DFT results

## SrCd2 intermetallic [No. 74]
r2SCAN meta-GGA results
reflectance (450 nm): 61 %
reflectance (550 nm): 66 %
reflectance (633 nm): 68 %
reflectance (650 nm): 69 %

## SrCaMg2Ag4 intermetallic [No. 166]
r2SCAN meta-GGA results
reflectance (450 nm): 73 %
reflectance (550 nm): 75 %
reflectance (633 nm): 76 %
reflectance (650 nm): 76 %

## Ni2B [C2/m]
r2SCAN meta-GGA results
reflectance (450 nm): 53 %
reflectance (550 nm): 57 %
reflectance (633 nm): 60 %
reflectance (650 nm): 61 %

## AlGa2Ge2PtSc3 [No. 38]
r2SCAN meta-GGA results
reflectance (450 nm): 51 %
reflectance (550 nm): 52 %
reflectance (633 nm): 50 %
reflectance (650 nm): 49 %

## yttrium selenide YSe [No. 194]
r2SCAN meta-GGA results
reflectance (450 nm): 40 %
reflectance (550 nm): 60 %
reflectance (633 nm): 65 %
reflectance (650 nm): 64 %

## La4C2Br5 [Immm]
r2SCAN+rVV10 results
reflectance (450 nm): 26 %
reflectance (550 nm): 29 %
reflectance (633 nm): 24 %
reflectance (650 nm): 24 %

## Sb3SeY4 [No. 65]
r2SCAN+rVV10 results
reflectance (450 nm): 36 %
reflectance (550 nm): 37 %
reflectance (633 nm): 34 %
reflectance (650 nm): 34 %

## Ba2GaSbAs [P21/m]
r2SCAN+rVV10 results
reflectance (450 nm): 36 %
reflectance (550 nm): 29 %
reflectance (633 nm): 29 %
reflectance (650 nm): 29 %

## C2GaSY4 [No. 187]
r2SCAN meta-GGA results
reflectance (450 nm): 26 %
reflectance (550 nm): 40 %
reflectance (633 nm): 42 %
reflectance (650 nm): 42 %

## HfZrMoCu intermetallic [No. 216]
r2SCAN meta-GGA results
reflectance (450 nm): 43 %
reflectance (550 nm): 62 %
reflectance (633 nm): 63 %
reflectance (650 nm): 64 %

## Au2K8OSe [No. 65]
r2SCAN meta-GGA results
reflectance (450 nm): 22 %
reflectance (550 nm): 19 %
reflectance (633 nm): 11 %
reflectance (650 nm): 10 %

## La4Pd3Cu intermetallic [No. 25]
r2SCAN meta-GGA results
reflectance (450 nm): 40 %
reflectance (550 nm): 49 %
reflectance (633 nm): 52 %
reflectance (650 nm): 52 %

## Ca2PdZn16 intermetallic [No. 160]
r2SCAN meta-GGA results
reflectance (450 nm): 67 %
reflectance (550 nm): 66 %
reflectance (633 nm): 69 %
reflectance (650 nm): 70 %

## C12H2AgCl2N4 [P2/c]
r2SCAN+rVV10 results
reflectance (450 nm): 17 %
reflectance (550 nm): 9 %
reflectance (633 nm): 9 %
reflectance (650 nm): 10 %

## strontium palladium platinum germanide Sr2Pd4PtGe3 [No. 115]
r2SCAN meta-GGA results
reflectance (450 nm): 48 %
reflectance (550 nm): 60 %
reflectance (633 nm): 59 %
reflectance (650 nm): 60 %

## MgPd4Au intermetallic [No. 65]
r2SCAN meta-GGA results
reflectance (450 nm): 55 %
reflectance (550 nm): 60 %
reflectance (633 nm): 63 %
reflectance (650 nm): 64 %

## ScNi3CuB [P6/mmm]
r2SCAN meta-GGA results
reflectance (450 nm): 49 %
reflectance (550 nm): 56 %
reflectance (633 nm): 66 %
reflectance (650 nm): 67 %

## yttrium magnesium scandium selenide YMgSc4Se8 [No. 160]
r2SCAN+rVV10 results
reflectance (450 nm): 30 %
reflectance (550 nm): 22 %
reflectance (633 nm): 20 %
reflectance (650 nm): 19 %

## lanthanum zirconium nitride La4ZrN5 [No. 79]
r2SCAN meta-GGA results
reflectance (450 nm): 25 %
reflectance (550 nm): 23 %
reflectance (633 nm): 21 %
reflectance (650 nm): 20 %

## Pd6Cu2Ag [Fmmm]
r2SCAN meta-GGA results
reflectance (450 nm): 58 %
reflectance (550 nm): 64 %
reflectance (633 nm): 67 %
reflectance (650 nm): 68 %

## Pt [No. 194]
r2SCAN meta-GGA results
reflectance (450 nm): 69 %
reflectance (550 nm): 75 %
reflectance (633 nm): 79 %
reflectance (650 nm): 79 %

## SbSe5Y5 [No. 12]
r2SCAN+rVV10 results
reflectance (450 nm): 23 %
reflectance (550 nm): 19 %
reflectance (633 nm): 12 %
reflectance (650 nm): 11 %

## Ca2Pd4GaAl3 intermetallic [No. 115]
r2SCAN meta-GGA results
reflectance (450 nm): 67 %
reflectance (550 nm): 71 %
reflectance (633 nm): 72 %
reflectance (650 nm): 74 %

## radium lanthanum platinum oxide Ra2LaPtO6 [No. 225]
r2SCAN meta-GGA results
reflectance (450 nm): 14 %
reflectance (550 nm): 13 %
reflectance (633 nm): 11 %
reflectance (650 nm): 10 %

## cesium silver zinc fluoride Cs3Ag2ZnF9 [No. 123]
r2SCAN meta-GGA results
reflectance (450 nm): 1 %
reflectance (550 nm): 3 %
reflectance (633 nm): 24 %
reflectance (650 nm): 33 %

## manganese nickel rhodium nitride Mn2NiRhN [No. 123]
r2SCAN meta-GGA results
reflectance (450 nm): 50 %
reflectance (550 nm): 58 %
reflectance (633 nm): 54 %
reflectance (650 nm): 54 %

## LaCoAl2 intermetallic [No. 63]
r2SCAN meta-GGA results
reflectance (450 nm): 52 %
reflectance (550 nm): 52 %
reflectance (633 nm): 53 %
reflectance (650 nm): 53 %

## TiIr3Zn2 intermetallic [No. 65]
r2SCAN meta-GGA results
reflectance (450 nm): 52 %
reflectance (550 nm): 49 %
reflectance (633 nm): 50 %
reflectance (650 nm): 49 %

## MoCo8 intermetallic [No. 139]
r2SCAN meta-GGA results
reflectance (450 nm): 61 %
reflectance (550 nm): 62 %
reflectance (633 nm): 63 %
reflectance (650 nm): 63 %

## Sc10C3Bi4 [I4/mmm]
r2SCAN meta-GGA results
reflectance (450 nm): 37 %
reflectance (550 nm): 33 %
reflectance (633 nm): 33 %
reflectance (650 nm): 33 %

## barium zinc tin silicide Ba2Zn4SnSi3 [No. 99]
r2SCAN meta-GGA results
reflectance (450 nm): 56 %
reflectance (550 nm): 51 %
reflectance (633 nm): 50 %
reflectance (650 nm): 50 %

## Rb3Ag2CdCl9 [P-3m1]
r2SCAN+rVV10 results
reflectance (450 nm): 1 %
reflectance (550 nm): 3 %
reflectance (633 nm): 9 %
reflectance (650 nm): 17 %